| compound | space group | method | r2SCAN band gap with spin-orbit coupling [eV] |
|---|---|---|---|
| Ta2Ru3Ge2 | R3m | r2SCAN with spin–orbit coupling | 0.48 |
| Tl2BiNpO6 | Fm-3m | r2SCAN with spin–orbit coupling | 0.36 |